tetragonal ordered Al<sub>0.5</sub>Ga<sub>0.5</sub>As (space group P4/mmm) by PET-MAD-S 1.6 (machine-learned potential) -> bulk modulus B<sub>0</sub> 84 GPa
GeSiO4 (space group P21/c), (001) surface, 9.4 Å film by HSE06@PBE -> E<sub>vac</sub> − E<sub>CBM</sub> 4.02 eV
monoclinic ordered Sb<sub>2</sub>Te<sub>2.5</sub>Se<sub>0.5</sub>(010) (space group Cm), t<sub>film</sub> = 4.2 Å by PBEsol -> mean distance to the closest neighbouring atom 2.717 Å, z<sub>max</sub> − z<sub>min</sub> of the slab's atomic positions 4.247 Å, shortest interatomic contact 2.571 Å
rhombohedral ordered Mg<sub>0.5</sub>Zn<sub>0.5</sub>S(11-20) (space group R3m), t<sub>film</sub> = 7.8 Å by PBEsol -> valence band maximum below the vacuum level 6.24 eV